{"compound": "PdGeS2Se", "space_group": "C2/m", "system": "Te at the S position (Te_S) (2-fold site), 1/12 substitution", "method": "rVV10", "substitutional energy [eV]": 0.8}
{"compound": "HfCoSi", "space_group": "Pnma", "system": "Nb substituting for Hf, 1 in 8", "method": "r²SCAN+SOC", "remark": "doubtful: it includes the strain energy of another functional's geometry", "substitutional energy [eV]": 0.3}
{"compound": "Sc7AlN8", "space_group": "Pmmm", "system": "C at the N position (C_N) (site 1 of 4), 1/16 substitution", "method": "DFT-r2SCAN", "substitutional energy [eV]": 4.1}
{"compound": "PbSnSSe", "space_group": "Cm", "system": "Te substituting for Se (next to 2 Pb and 3 Sn), 1 in 6", "method": "DFT (LDA)", "remark": "doubtful: it includes the strain energy of another functional's geometry", "substitutional energy [eV]": 0.6}
{"compound": "MnTa2S4Se2", "space_group": "P3m1", "system": "vanadium at the Ta position (site 1 of 2), 1/8 substitution", "method": "r²SCAN+rVV10", "remark": "not the ground state", "substitutional energy [eV]": 0.4}
{"compound": "AlB2-type yttrium diboride", "system": "Gd at the Y position (Gd_Y), 1/18 substitution", "method": "DFT-PBEsol", "substitutional energy [eV]": 0.3}
{"compound": "LaAuO3", "space_group": "P21/m", "system": "Zn at the Au position (Zn_Au), 1/6 substitution", "method": "DFT-HSE06", "remark": "doubtful: it includes the strain energy of another functional's geometry", "substitutional energy [eV]": -0.9}
{"compound": "H2FePO5", "space_group": "C2/c", "system": "Ni at the Fe position (Ni_Fe), 1/4 substitution", "method": "DFT-PBEsol", "remark": "not the ground state; doubtful: the cell isn't fully relaxed", "substitutional energy [eV]": 1.4}
{"compound": "Ag2SnSbTe4", "space_group": "P2/m", "system": "Bi at the Sb position (Bi_Sb), 1/4 substitution", "method": "DFT-PBEsol", "substitutional energy [eV]": -0.2}
{"compound": "davemaoite (calcium metasilicate)", "space_group": "Pm-3m", "system": "vanadium at the Si position, 1/8 substitution", "method": "DFT-PBEsol", "substitutional energy [eV]": 1.2}
{"compound": "fluorite-type platinum dialuminide", "space_group": "Fm-3m", "system": "Sb at the Pt position (Sb_Pt), 1/16 substitution", "method": "TM", "remark": "doubtful: it includes the strain energy of another functional's geometry", "substitutional energy [eV]": 2.1}
{"compound": "La3Y12Sc", "space_group": "P4/mmm", "system": "Gd at the La position (Gd_La) (site 2 of 2), 1/6 substitution", "method": "DFT-PBEsol", "substitutional energy [eV]": -0.1}
{"compound": "rock-salt cadmium selenide", "system": "Pb at the Cd position (Pb_Cd), 1/16 substitution", "method": "TM", "remark": "doubtful: it includes the strain energy of another functional's geometry", "substitutional energy [eV]": -0.1}
{"compound": "SrPt2B", "space_group": "P3212", "system": "P at the B position (P_B), 1/9 substitution", "method": "r²SCAN+SOC", "remark": "doubtful: it includes the strain energy of another functional's geometry", "substitutional energy [eV]": -1.6}
{"compound": "SrMg6Ge2", "space_group": "P4/mmm", "system": "Ga at the Ge position (Ga_Ge), 1/8 substitution", "method": "PET-OMat-S (machine-learned potential)", "substitutional energy [eV]": 0.2}
{"compound": "AgAuS2", "space_group": "P-1", "system": "Cu at the Ag position (Cu_Ag), 1/9 substitution", "method": "r²SCAN+rVV10", "remark": "doubtful: it includes the strain energy of another functional's geometry", "substitutional energy [eV]": 0.1}